{"compound": "aqueous conversion of [Zn(C5H7O2)2(H2O)2] (octahedral, singlet, ligand bound by 4 carbonyl O) to [Zn(C5H7O2)2(H2O)] (trigonal bipyramidal, singlet, ligand bound by 4 carbonyl O)", "system": "balanced by liquid water; ligand, in any protonation state: acetylacetonate", "method": "r²SCAN-D4/SMD//B3LYP-D4 with no outer waters", "remark": "not checked against measurements", "ΔG° at 25 °C [kJ/mol]": -0.6}
{"compound": "aqueous conversion of [GeF(H2O)2]⁺ (trigonal pyramidal, singlet) to [GeF(H2O)4]⁺ (square pyramidal, singlet)", "system": "balancing H2O in the liquid state", "method": "PBE0-D3(BJ)/SMD//B3LYP-D4 with no outer waters", "remark": "not checked against measurements", "ΔG° at 25 °C [kJ/mol]": 19.9}
{"compound": "aqueous conversion of [Cu(NH2OH)3(H2O)3]²⁺ (octahedral, doublet, ligand bound by 1 O on N and 2 amine N, protonated at O on N ×2 and amine N) to [Cu(NH2OH)3(H2O)2]²⁺ (square pyramidal, doublet, ligand bound by 2 O on N and 1 amine N, protonated at O on N and amine N ×2)", "system": "balanced by liquid water; ligand, in any protonation state: hydroxylamine", "method": "r²SCAN-D4/SMD//B3LYP-D4 with no outer waters", "remark": "not checked against measurements", "ΔG° at 25 °C [kJ/mol]": 2.9}
{"compound": "aqueous conversion of [Ca(NO3)(OH)(H2O)5] (distorted pentagonal bipyramidal, singlet, ligand bound by 1 O) to [Ca(NO3)(OH)(H2O)4] (capped trigonal prismatic, singlet, ligand bound by 2 O)", "system": "balanced by liquid water; ligand, in any protonation state: nitrate", "method": "PBE0-D3(BJ)/SMD//B3LYP-D4 with no outer waters", "remark": "not checked against measurements", "ΔG° at 25 °C [kJ/mol]": 0.0}
{"compound": "aqueous conversion of [Hf(C6H12NO3)(OH)(H2O)2] (capped octahedral, singlet, ligand bound by 3 alcohol O and 1 amine N) to [Hf(C6H12NO3)(OH)(H2O)] (octahedral, singlet, ligand bound by 3 alcohol O and 1 amine N)", "system": "balanced by liquid water; ligand, in any protonation state: triethanolamine", "method": "ωB97M-V/SMD//B3LYP-D4 with no outer waters", "remark": "not checked against measurements", "ΔG° at 25 °C [kJ/mol]": 1.9}
{"compound": "aqueous conversion of [Fe(C5H8NO4)(OH)(H2O)3]⁺ (octahedral, sextet, ligand bound by 1 amine N and 1 carboxyl O, protonated at carboxyl O) to [Fe(C5H8NO4)(OH)(H2O)3]⁺ (octahedral, sextet, ligand bound by 2 carboxyl O, protonated at amine N)", "system": "ligand, in any protonation state: L-glutamate", "method": "ωB97M-V/SMD//B3LYP-D4 with 12 explicit outer waters and a learned potential's vibrations", "remark": "not checked against measurements; unsure by about 10 kJ/mol", "ΔG° at 25 °C [kJ/mol]": 26.0}
{"compound": "aqueous conversion of [Al(C6H15NO3)(H2O)5]³⁺ (octahedral, singlet, ligand bound by 1 alcohol O, protonated at alcohol O ×2 and amine N) to [Al(C6H16NO3)(OH)(H2O)4]³⁺ (octahedral, singlet, ligand bound by 1 alcohol OH, protonated at alcohol O ×2, amine N and coordinated alcohol O)", "system": "balanced by liquid water; ligand, in any protonation state: triethanolamine", "method": "ωB97M-V/SMD//B3LYP-D4 with no outer waters", "remark": "not checked against measurements", "ΔG° at 25 °C [kJ/mol]": 9.3}
{"compound": "aqueous conversion of [Ga(C5H7NO4)(H2O)3]⁺ (octahedral, singlet, ligand bound by 1 amine N and 2 carboxyl O) to [Ga(C5H8NO4)(OH)(H2O)2]⁺ (octahedral, singlet, ligand bound by 1 amine N and 2 carboxyl O, protonated at carboxyl O)", "system": "balanced by liquid water; ligand, in any protonation state: L-glutamate", "method": "PBE0-D3(BJ)/SMD//B3LYP-D4 with no outer waters", "remark": "not checked against measurements", "ΔG° at 25 °C [kJ/mol]": 5.9}
{"compound": "aqueous conversion of [Cu(C6H15NO3)(H2O)]²⁺ (trigonal bipyramidal, doublet, ligand bound by 3 alcohol OH and 1 amine N, protonated at coordinated alcohol O ×3) to [Cu(C6H15NO3)(H2O)2]²⁺ (octahedral, doublet, ligand bound by 3 alcohol OH and 1 amine N, protonated at coordinated alcohol O ×3)", "system": "balanced by liquid water; ligand, in any protonation state: triethanolamine", "method": "r²SCAN-D4/SMD//B3LYP-D4 with no outer waters", "remark": "not checked against measurements; a structure keeps a stray imaginary mode", "ΔG° at 25 °C [kJ/mol]": 2.0}
{"compound": "the aqueous conversion of [Ce(C2H4O7P2)(H2O)4]⁻ (roughly pentagonal bipyramidal, doublet, ligand bound by 3 phosphoryl O, protonated at alcohol O) to [Ce(C2H5O7P2)(OH)(H2O)5]⁻ (square antiprismatic, doublet, ligand bound by 2 phosphoryl O, protonated at alcohol O and phosphoryl O)", "system": "balanced by liquid water; ligand, in any protonation state: 1-hydroxyethane-1,1-diphosphonate", "method": "LC-ωPBE-D3(BJ)/SMD//B3LYP-D4 with no outer waters", "remark": "not checked against measurements", "ΔG° at 25 °C [kJ/mol]": 30.8}
{"compound": "aqueous conversion of [Mg(C5H7O2)(OH)(H2O)3] (octahedral, singlet, ligand bound by 2 carbonyl O) to [Mg(C5H7O2)(OH)(H2O)] (tetrahedral, singlet, ligand bound by 2 carbonyl O)", "system": "balanced by liquid water; ligand, in any protonation state: acetylacetonate", "method": "LC-ωPBE-D3(BJ)/SMD//B3LYP-D4 with no outer waters", "remark": "not checked against measurements", "ΔG° at 25 °C [kJ/mol]": 6.9}
{"compound": "the aqueous conversion of [Pb(SO4)(OH)(H2O)]⁻ (distorted trigonal pyramidal, singlet, ligand bound by 1 sulfuryl O) to [Pb(SO4)(OH)(H2O)2]⁻ (seesaw, singlet, ligand bound by 1 sulfuryl O)", "system": "balanced by liquid water; ligand, in any protonation state: sulfate", "method": "PBE0-D3(BJ)/SMD//B3LYP-D4 with no outer waters", "remark": "not checked against measurements", "ΔG° at 25 °C [kJ/mol]": 14.1}
{"compound": "the aqueous conversion of [VO(HPO4)(H2O)4] (distorted octahedral, doublet, ligand bound by 1 phosphoryl O, protonated at phosphoryl O) to [VO(HPO4)(H2O)2] (square pyramidal, doublet, ligand bound by 2 phosphoryl O, protonated at phosphoryl O)", "system": "balanced by liquid water; ligand, in any protonation state: phosphate", "method": "LC-ωPBE-D3(BJ)/SMD//B3LYP-D4 with no outer waters", "remark": "not checked against measurements", "ΔG° at 25 °C [kJ/mol]": -12.4}
{"compound": "aqueous conversion of [Fe(C4H4O6)(OH)(H2O)4]⁻ (octahedral, quintet, ligand bound by 1 carboxyl O, protonated at alcohol O ×2) to [Fe(C4H4O6)(OH)(H2O)2]⁻ (octahedral, quintet, ligand bound by 2 alcohol OH and 1 carboxyl O, protonated at coordinated alcohol O ×2)", "system": "balanced by liquid water; ligand, in any protonation state: L-tartrate", "method": "ωB97M-V/SMD//B3LYP-D4 with 12 explicit outer waters and a learned potential's vibrations", "remark": "not checked against measurements; unsure by about 10 kJ/mol", "ΔG° at 25 °C [kJ/mol]": 9.0}
{"compound": "aqueous conversion of [Ce(C6H6NO6)(H2O)5] (distorted capped square antiprismatic, doublet, ligand bound by 1 amine N and 3 carboxyl O) to [Ce(C6H6NO6)(H2O)2] (trigonal prismatic, doublet, ligand bound by 1 amine N and 3 carboxyl O)", "system": "balanced by liquid water; ligand, in any protonation state: nitrilotriacetate", "method": "LC-ωPBE-D3(BJ)/SMD//B3LYP-D4 with no outer waters", "remark": "not checked against measurements", "ΔG° at 25 °C [kJ/mol]": -7.8}
{"compound": "aqueous conversion of [Bi(C3H4N2)2(H2O)6]³⁺ (distorted dodecahedral, singlet, ligand bound by 2 ring N, protonated at ring N ×2) to [Bi(C3H4N2)2(H2O)4]³⁺ (octahedral, singlet, ligand bound by 2 ring N, protonated at ring N ×2)", "system": "balanced by liquid water; ligand, in any protonation state: pyrazole", "method": "PBE0-D3(BJ)/SMD//B3LYP-D4 with no outer waters", "remark": "not checked against measurements", "ΔG° at 25 °C [kJ/mol]": -3.7}
{"compound": "aqueous conversion of [WO2(C9H6NO)(OH)2]⁻ (distorted octahedral, singlet, ligand bound by 1 phenolic O and 1 ring N) to [WO3(C9H6NO)]⁻ (trigonal bipyramidal, singlet, ligand bound by 1 phenolic O and 1 ring N)", "system": "balanced by liquid water; ligand, in any protonation state: 8-hydroxyquinolinate", "method": "r²SCAN-D4/SMD//B3LYP-D4 with no outer waters", "remark": "not checked against measurements", "ΔG° at 25 °C [kJ/mol]": 9.2}
{"compound": "aqueous conversion of [Y(C2O4)(OH)(H2O)5] (dodecahedral, singlet, ligand bound by 2 carboxyl O) to [Y(C2O4)(OH)(H2O)3] (trigonal prismatic, singlet, ligand bound by 2 carboxyl O)", "system": "balanced by liquid water; ligand, in any protonation state: oxalate", "method": "PBE0-D3(BJ)/SMD//B3LYP-D4 with no outer waters", "remark": "not checked against measurements", "ΔG° at 25 °C [kJ/mol]": -3.4}
{"compound": "aqueous conversion of [Co(C6H5N3)2(H2O)4]²⁺ (octahedral, quartet, ligand bound by 2 ring N, protonated at ring N ×2) to [Co(C6H5N3)2(H2O)3]²⁺ (trigonal bipyramidal, quartet, ligand bound by 2 ring N, protonated at ring N ×2)", "system": "balanced by liquid water; ligand, in any protonation state: benzotriazole", "method": "PBE0-D3(BJ)/SMD//B3LYP-D4 with no outer waters", "remark": "not checked against measurements", "ΔG° at 25 °C [kJ/mol]": 16.7}
{"compound": "aqueous conversion of [Ni(C6H18N4)(H2O)2]²⁺ (octahedral, triplet, ligand bound by 4 amine N) to [Ni(C6H18N4)]²⁺ (square planar, singlet, ligand bound by 4 amine N)", "system": "balanced by liquid water; ligand, in any protonation state: triethylenetetramine", "method": "PBE0-D3(BJ)/SMD//B3LYP-D4 with no outer waters", "remark": "not checked against measurements", "ΔG° at 25 °C [kJ/mol]": 22.3}
{"compound": "the aqueous conversion of [Mo(C6H4O2)(OH)2(H2O)2] (distorted octahedral, triplet, ligand bound by 2 phenolic O) to [MoO(C6H4O2)(H2O)2] (square pyramidal, singlet, ligand bound by 2 phenolic O)", "system": "balanced by liquid water; ligand, in any protonation state: catecholate", "method": "r²SCAN-D4/SMD//B3LYP-D4 with no outer waters", "remark": "not checked against measurements", "ΔG° at 25 °C [kJ/mol]": 43.3}
{"compound": "aqueous conversion of [Co(C3H4N2)2(H2O)4]³⁺ (octahedral, singlet, ligand bound by 2 ring N, protonated at ring N ×2) to [Co(C3H4N2)2(H2O)4]³⁺ (octahedral, quintet, ligand bound by 2 ring N, protonated at ring N ×2)", "system": "ligand, in any protonation state: imidazole", "method": "PBE0-D3(BJ)/SMD//B3LYP-D4 with no outer waters", "remark": "not checked against measurements", "ΔG° at 25 °C [kJ/mol]": 15.0}
{"compound": "aqueous conversion of [Ga(C6H6NO6)(H2O)2] (octahedral, singlet, ligand bound by 1 amine N and 3 carboxyl O) to [Ga(C6H6NO6)(H2O)] (trigonal bipyramidal, singlet, ligand bound by 1 amine N and 3 carboxyl O)", "system": "balanced by liquid water; ligand, in any protonation state: nitrilotriacetate", "method": "ωB97M-V/SMD//B3LYP-D4 with no outer waters", "remark": "not checked against measurements", "ΔG° at 25 °C [kJ/mol]": 12.5}
{"compound": "aqueous conversion of [Pb(CH2N5)2(H2O)3] (roughly square pyramidal, singlet, ligand bound by 2 ring N) to [Pb(CH2N5)2(H2O)2] (seesaw, singlet, ligand bound by 2 ring N)", "system": "balanced by liquid water; ligand, in any protonation state: 5-aminotetrazolate", "method": "ωB97M-V/SMD//B3LYP-D4 with no outer waters", "remark": "not checked against measurements", "ΔG° at 25 °C [kJ/mol]": -9.1}
{"compound": "aqueous conversion of [Bi(C3H4N2)2(H2O)6]³⁺ (dodecahedral, singlet, ligand bound by 2 ring N, protonated at ring N ×2) to [Bi(C3H4N2)2(H2O)5]³⁺ (pentagonal bipyramidal, singlet, ligand bound by 2 ring N, protonated at ring N ×2)", "system": "balanced by liquid water; ligand, in any protonation state: imidazole", "method": "ωB97M-V/SMD//B3LYP-D4 with no outer waters", "remark": "not checked against measurements", "ΔG° at 25 °C [kJ/mol]": -4.1}
{"compound": "aqueous conversion of [TeO2(C2H4NO2)(OH)3]²⁻ (octahedral, singlet, ligand bound by 1 amine N) to [TeO3(C2H4NO2)(OH)]²⁻ (trigonal bipyramidal, singlet, ligand bound by 1 amine N)", "system": "balanced by liquid water; ligand, in any protonation state: glycinate", "method": "r²SCAN-D4/SMD//B3LYP-D4 with no outer waters", "remark": "not checked against measurements", "ΔG° at 25 °C [kJ/mol]": 7.8}
{"compound": "the aqueous conversion of [Zr(C3H7NO2)(OH)4(H2O)] (distorted octahedral, singlet, ligand bound by 1 carboxyl O, protonated at amine N) to [Zr(C3H6NO2)(OH)3(H2O)2] (capped octahedral, singlet, ligand bound by 1 amine N and 1 carboxyl O)", "system": "balanced by liquid water; ligand, in any protonation state: β-alaninate", "method": "ωB97M-V/SMD//B3LYP-D4 with no outer waters", "remark": "not checked against measurements", "ΔG° at 25 °C [kJ/mol]": 12.2}
{"compound": "aqueous conversion of [Ti(C3H2O4)(H2O)4]⁺ (octahedral, doublet, ligand bound by 2 carboxyl O) to [Ti(C3H3O4)(OH)(H2O)4]⁺ (octahedral, doublet, ligand bound by 1 carboxyl O, protonated at carboxyl O)", "system": "balanced by liquid water; ligand, in any protonation state: malonate", "method": "PBE0-D3(BJ)/SMD//B3LYP-D4 with no outer waters", "remark": "not checked against measurements", "ΔG° at 25 °C [kJ/mol]": 14.9}
{"compound": "aqueous conversion of [Ce(C6H12NO4)(H2O)4]²⁺ (distorted dodecahedral, doublet, ligand bound by 2 alcohol OH, 1 amine N and 1 carboxyl O, protonated at coordinated alcohol O ×2) to [Ce(C6H12NO4)(H2O)5]²⁺ (capped square antiprismatic, doublet, ligand bound by 2 alcohol OH, 1 amine N and 1 carboxyl O, protonated at coordinated alcohol O ×2)", "system": "balanced by liquid water; ligand, in any protonation state: bicinate", "method": "ωB97M-V/SMD//B3LYP-D4 with no outer waters", "remark": "not checked against measurements", "ΔG° at 25 °C [kJ/mol]": -0.8}
{"compound": "aqueous conversion of [Sn(C6H4O2)2(H2O)2] (octahedral, singlet, ligand bound by 4 phenolic O) to [Sn(C6H4O2)(C6H5O2)(OH)(H2O)2] (octahedral, singlet, ligand bound by 3 phenolic O, protonated at phenolic O)", "system": "balanced by liquid water; ligand, in any protonation state: catecholate", "method": "ωB97M-V/SMD//B3LYP-D4 with 12 explicit outer waters and a learned potential's vibrations", "remark": "not checked against measurements; unsure by about 10 kJ/mol", "ΔG° at 25 °C [kJ/mol]": 21.0}
{"compound": "the aqueous conversion of [TiF2(OH)2(H2O)2]⁻ (distorted octahedral, doublet) to [TiF2(OH)2(H2O)]⁻ (trigonal bipyramidal, doublet)", "system": "balanced by liquid water", "method": "PBE0-D3(BJ)/SMD//B3LYP-D4 with no outer waters", "remark": "not checked against measurements", "ΔG° at 25 °C [kJ/mol]": -6.4}
{"compound": "aqueous conversion of [Cu(C4H4O5)(H2O)3]⁻ (roughly seesaw, singlet, ligand bound by 1 carboxyl O, protonated at alcohol O) to [Cu(C4H4O5)(H2O)]⁻ (T-shaped, singlet, ligand bound by 1 alcohol OH and 1 carboxyl O, protonated at coordinated alcohol O)", "system": "balanced by liquid water; ligand, in any protonation state: L-malate", "method": "r²SCAN-D4/SMD//B3LYP-D4 with no outer waters", "remark": "not checked against measurements", "ΔG° at 25 °C [kJ/mol]": -4.7}